DFT results

Compound & System & Functional & Remark & Electromechanical coupling coefficient k_t² [%] \\
\hline
ZnO in the B4 (wurtzite) structure & stress-free & r2SCAN+rVV10 & not checked against measurements & 8.6 \\
wurtzite-structure AlN with an overall cation-site B fraction of 16.7% and the dopants placed only in every other basal plane & stress-free, Al40B8N48 cell & DFT (PBEsol) & the same calculation in r2SCAN+rVV10 missed its lab check & 7.3 \\
wurtzite GaN containing 8.33 at.% indium relative to total cations & (0001) film at -1% biaxial strain, one quasi-random Ga44In4N48 cell & DFT (PBEsol) & not checked against measurements & 1.2 \\
wurtzite GaN containing 16.7 at.% gadolinium relative to total cations & (0001) film at +3% biaxial strain, one quasi-random Ga40Gd8N48 cell & r2SCAN+rVV10 & not checked against measurements & 8.7 \\
Be and Ge co-doped wurtzite AlN (16.7% and 16.7% of cation sites, respectively) & stress-free, one quasi-random Al32Be8Ge8N48 cell & DFT (r2SCAN) & the same calculation in r2SCAN+rVV10 missed its lab check & 3.4 \\
wurtzite AlN containing 20.8 at.% boron relative to total cations & stress-free, one quasi-random Al38B10N48 cell & DFT (r2SCAN) & the same calculation in r2SCAN+rVV10 missed its lab check & 1.9 \\
Ca and Ta co-doped wurtzite GaN (8.33% and 4.17% of cation sites, respectively) & stress-free, one quasi-random Ga42Ca4Ta2N48 cell & DFT (PBEsol) & not checked against measurements & 2.9 \\
wurtzite AlN with Mg on 4.17% of the cation sites and Sn on 4.17% of the cation sites & stress-free, one quasi-random Al44Mg2Sn2N48 cell & DFT (r2SCAN) & the same calculation in r2SCAN+rVV10 missed its lab check & 6.8 \\
wurtzite AlN with Ca on 8.33% of the cation sites and Zr on 8.33% of the cation sites & (0001) film at -2% biaxial strain, one quasi-random Al40Ca4Zr4N48 cell & DFT-LDA & the same calculation in r2SCAN+rVV10 missed its lab check & 5.9 \\
wurtzite AlN containing 8.33 at.% indium relative to total cations & stress-free, one quasi-random Al44In4N48 cell & DFT-LDA & the same calculation in r2SCAN+rVV10 missed its lab check & 7.1 \\
wurtzite AlN containing 4.17 at.% boron relative to total cations & (0001) film at 0% biaxial strain, one quasi-random Al46B2N48 cell & DFT-LDA & the same calculation in r2SCAN+rVV10 missed its lab check & 7.5 \\
wurtzite GaN containing 25 at.% scandium relative to total cations & (0001) film at +2% biaxial strain, one quasi-random Ga36Sc12N48 cell & DFT-LDA & not checked against measurements & 14.6 \\
wurtzite GaN with B on 4.17% of the cation sites & (0001) film at +3% biaxial strain, one quasi-random Ga46B2N48 cell & DFT (PBEsol) & not checked against measurements & 3.3 \\
wurtzite AlN containing 16.7 at.% yttrium relative to total cations & (0001) film at -3% biaxial strain, one quasi-random Al40Y8N48 cell & DFT (PBEsol) & the same calculation in r2SCAN+rVV10 missed its lab check & 4.3 \\
wurtzite GaN containing 8.33 at.% boron relative to total cations & (0001) film at -1% biaxial strain, one quasi-random Ga44B4N48 cell & DFT-LDA & not checked against measurements & 0.7 \\
wurtzite Al0.83Sc0.17N with Gd on 4.17% of the cation sites & stress-free, one quasi-random Al38Sc8Gd2N48 cell & DFT-LDA & the same calculation in r2SCAN+rVV10 missed its lab check & 14.1 \\
wurtzite AlN with Si on 12.5% of the cation sites and compensating vacancies on 4.17% of the cation sites & stress-free, one quasi-random Al40Si6N48 cell & DFT (PBEsol) & the same calculation in r2SCAN+rVV10 missed its lab check & 7.9 \\
wurtzite AlN with Ca on 8.33% of the cation sites and Ti on 8.33% of the cation sites & (0001) film at +2% biaxial strain, one quasi-random Al40Ca4Ti4N48 cell & DFT-LDA & the same calculation in r2SCAN+rVV10 missed its lab check & 18.8 \\
wurtzite AlN with Zn on 4.17% of the cation sites and Sn on 4.17% of the cation sites & stress-free, one quasi-random Al44Zn2Sn2N48 cell & DFT-LDA & the same calculation in r2SCAN+rVV10 missed its lab check & 7.6 \\
Li and P co-doped wurtzite AlN (4.17% and 4.17% of cation sites, respectively) & stress-free, one quasi-random Al44Li2P2N48 cell & r2SCAN+rVV10 & this method missed its lab check & 6.9 \\
wurtzite AlN with Mg on 16.7% of the cation sites and Zr on 16.7% of the cation sites & (0001) film at -1% biaxial strain, one quasi-random Al32Mg8Zr8N48 cell & DFT (PBEsol) & the same calculation in r2SCAN+rVV10 missed its lab check & 14.7 \\
cation-deficient wurtzite Al0.75Sc0.25N with 2.08% of cation sites vacant to compensate Zr on 6.25% of cation sites & (0001) film at 0% biaxial strain, one quasi-random Al32Sc12Zr3N48 cell & DFT (r2SCAN) & the same calculation in r2SCAN+rVV10 missed its lab check & 19.2 \\
Zn and Ge co-doped wurtzite GaN (8.33% and 8.33% of cation sites, respectively) & stress-free, one quasi-random Ga40Zn4Ge4N48 cell & hybrid DFT (HSE06) & not checked against measurements & 1.4 \\
wurtzite AlN with Zn on 16.7% of the cation sites and Si on 16.7% of the cation sites & (0001) film at -3% biaxial strain, one quasi-random Al32Zn8Si8N48 cell & DFT (PBEsol) & the same calculation in r2SCAN+rVV10 missed its lab check & 1.6 \\